DFT results

At the RPBE level, RhAl (rhodium aluminide) (Pm-3m, #221) (stretched along [110], otherwise unconstrained) (remark: past the first instability in r2SCAN) shows a Cauchy stress at 10% tensile strain of 19.8 GPa, a Cauchy stress at 12.5% tensile strain of 22.9 GPa, a Cauchy stress at 15% tensile strain of 25.1 GPa, a Cauchy stress at 17.5% tensile strain of 26.7 GPa, a Cauchy stress at 20% tensile strain of 27.8 GPa and a Cauchy stress at 22.5% tensile strain of 28.3 GPa.

According to PBEsol, an ordered alloy with Cu on 1 of 8 Ti sites in TiN (titanium nitride) (Fm-3m, #225) (charge-neutral Ti7CuN8 cell with R3m symmetry, under [100] uniaxial tensile stress, remaining stresses zero) (remark: the cell distorts with no load, and only one orientation of that was followed) has a Cauchy stress at 10% tensile strain of 21.1 GPa, a Cauchy stress at 10.6% tensile strain of 20.9 GPa, a Cauchy stress at 11.2% tensile strain of 19.2 GPa and a Cauchy stress at 12.5% tensile strain of 18.1 GPa.

At the RPBE level, InN (indium nitride) (P63mc, #186) (wurtzite, uniaxial tension along [2-1-10], all other stress components relaxed) shows a Cauchy stress at 1% tensile strain of 1.43 GPa, a Cauchy stress at 2.5% tensile strain of 3.47 GPa, a Cauchy stress at 5% tensile strain of 6.67 GPa, a Cauchy stress at 7.5% tensile strain of 9.58 GPa, a Cauchy stress at 10% tensile strain of 12.1 GPa and a Cauchy stress at 12.5% tensile strain of 14.3 GPa.

At the RPBE level, an ordered alloy with Hf on 1 of 16 Mo sites in Mo (molybdenum) (Im-3m, #229) (charge-neutral Mo15Hf cell with Pm-3m symmetry, uniaxial tensile loading along [100], all other stress components relaxed to zero) shows a Cauchy stress at 12.5% tensile strain of 25.2 GPa, a Cauchy stress at 15% tensile strain of 24.8 GPa and a Cauchy stress at 17.5% tensile strain of 23.4 GPa.

According to r2SCAN, BaSnO3 (Pm-3m) (cubic perovskite structure, in tension along [100], other stresses relaxed) (remark: past the first instability in r2SCAN) has a Cauchy stress at 7.5% tensile strain of 13.2 GPa, a Cauchy stress at 10% tensile strain of 15.7 GPa, a Cauchy stress at 12.5% tensile strain of 17.5 GPa, a Cauchy stress at 15% tensile strain of 18.8 GPa, a Cauchy stress at 17.5% tensile strain of 19.7 GPa and a Cauchy stress at 20% tensile strain of 20.1 GPa.

According to PBEsol, Mo2C (Pbcn) (ζ-Fe2N-type structure, axes a < c < b, in tension along [100], other stresses relaxed) has a Cauchy stress at 15% tensile strain of 26.6 GPa, a Cauchy stress at 16.2% tensile strain of 26.4 GPa and a Cauchy stress at 17.5% tensile strain of 23.7 GPa.

According to PBEsol, MgF2 (P42/mnm) (rutile-type structure, in tension along [100], other stresses relaxed) has a Cauchy stress at 1% tensile strain of 0.73 GPa, a Cauchy stress at 2.5% tensile strain of 1.86 GPa, a Cauchy stress at 5% tensile strain of 3.82 GPa, a Cauchy stress at 7.5% tensile strain of 5.82 GPa, a Cauchy stress at 10% tensile strain of 7.79 GPa and a Cauchy stress at 12.5% tensile strain of 9.67 GPa.

At the r2SCAN level, Pd2Si (palladium silicide) (P-62m, #189) (Fe2P-type, uniaxial tension along [10-10], other stress components relaxed) shows a Cauchy stress at 1% tensile strain of 1.05 GPa and a Cauchy stress at 2.5% tensile strain of 2.66 GPa.

According to PBEsol, an ordered alloy with Pb on 1 of 16 W sites in W (tungsten) (Im-3m, #229) (charge-neutral W15Pb cell with Pm-3m symmetry, uniaxial tensile loading along [100], all other stress components relaxed to zero) has a Cauchy stress at 1% tensile strain of 3.25 GPa, a Cauchy stress at 2.5% tensile strain of 7.68 GPa, a Cauchy stress at 5% tensile strain of 13.7 GPa, a Cauchy stress at 7.5% tensile strain of 18.1 GPa, a Cauchy stress at 10% tensile strain of 20.2 GPa and a Cauchy stress at 12.5% tensile strain of 20.6 GPa.

According to r2SCAN, NiAl (nickel monoaluminide) (Pm-3m, #221) (stretched along [210], otherwise unconstrained) (remark: past the first instability in r2SCAN) has a Cauchy stress at 30% tensile strain of 23.4 GPa, a Cauchy stress at 32.5% tensile strain of 24.7 GPa, a Cauchy stress at 35% tensile strain of 25.7 GPa, a Cauchy stress at 37.5% tensile strain of 26.1 GPa, a Cauchy stress at 40% tensile strain of 26.2 GPa and a Cauchy stress at 42.5% tensile strain of 25.9 GPa.

At the PBEsol level, RuSi (ruthenium monosilicide) (Pm-3m, #221) (uniaxial deformation normal to the (100) planes, Poisson effect suppressed) (remark: past the first instability in r2SCAN) shows a Cauchy stress at 12% tensile strain of 37.9 GPa, a Cauchy stress at 15% tensile strain of 39.9 GPa, a Cauchy stress at 18% tensile strain of 41.6 GPa, a Cauchy stress at 21% tensile strain of 43.1 GPa, a Cauchy stress at 24% tensile strain of 44.4 GPa and a Cauchy stress at 27% tensile strain of 45.6 GPa.

According to r2SCAN, CdSe (F-43m) (in tension along [111], other stresses relaxed) has a Cauchy stress at 15% tensile strain of 8.48 GPa, a Cauchy stress at 16.4% tensile strain of 8.64 GPa, a Cauchy stress at 17.5% tensile strain of 8.64 GPa, a Cauchy stress at 18.1% tensile strain of 8.37 GPa, a Cauchy stress at 18.8% tensile strain of 8.10 GPa and a Cauchy stress at 20% tensile strain of 7.28 GPa.

According to RPBE, NbN (niobium nitride) (Fm-3m, #225) (relaxed [111] tensile loading at a fixed hydrostatic pressure of −2 GPa, stress and strain measured from equilibrium at that pressure) (remark: in r2SCAN the structure is unstable, or nearly so, even before it's strained) has a Cauchy stress at 15% tensile strain of 23.8 GPa, a Cauchy stress at 17.5% tensile strain of 30.1 GPa, a Cauchy stress at 20% tensile strain of 36.9 GPa, a Cauchy stress at 22.5% tensile strain of 44.1 GPa, a Cauchy stress at 25% tensile strain of 51.1 GPa and a Cauchy stress at 27.5% tensile strain of 57.7 GPa.

According to RPBE, FeAl (iron monoaluminide) (Pm-3m, #221) (stretched along [100], otherwise unconstrained) (remark: past the first instability in r2SCAN) has a Cauchy stress at 7.5% tensile strain of 10.2 GPa, a Cauchy stress at 10% tensile strain of 12.6 GPa, a Cauchy stress at 12.5% tensile strain of 14.8 GPa, a Cauchy stress at 15% tensile strain of 16.1 GPa, a Cauchy stress at 16.2% tensile strain of 15.8 GPa and a Cauchy stress at 17.5% tensile strain of 14.9 GPa.

According to RPBE, Co (cobalt) (P63/mmc, #194) (relaxed [0001] tensile loading at a fixed hydrostatic pressure of −2 GPa, stress and strain measured from equilibrium at that pressure) (remark: past the first instability in PBEsol) has a Cauchy stress at 27.5% tensile strain of 30.3 GPa, a Cauchy stress at 30% tensile strain of 30.0 GPa and a Cauchy stress at 32.5% tensile strain of 29.6 GPa.

According to r2SCAN, ZrN (zirconium nitride) (Fm-3m, #225) (stretched along [111] with all other stress components relaxed to a constant 8 GPa hydrostatic pressure, stress and strain in excess of their hydrostatic values) has a Cauchy stress at 15% tensile strain of 50.9 GPa, a Cauchy stress at 17.5% tensile strain of 58.9 GPa and a Cauchy stress at 20% tensile strain of 66.3 GPa.